SrNiSnGe2 (space group I4mm) | SCAN | electronic DOS in a window of about ±0.4 eV centered on the Fermi energy 0.355 states/eV per atom
Pd3Cu2 (space group R-3m) | rMS-RPBEl | electronic DOS in a window of about ±0.4 eV centered on the Fermi energy 0.905 states/eV per atom
Mn$_{2}$Ca$_{2}$SbAsH$_{2}$ (space group P2$_{1}$/m, no. 11), superlattice, 2/2 stacking | r2SCAN (remark: not the ground state) | electronic DOS in a window of about ±0.4 eV centered on the Fermi energy 0.473 states/eV per atom | spin polarization ratio near the Fermi energy 0.02 % | max. atomic spin moment m$_{s}$ 3.307 Bohr magnetons
Pd$_{2}$Nb (space group Immm, no. 71) | LDA | electronic DOS in a window of about ±0.4 eV centered on the Fermi energy 0.604 states/eV per atom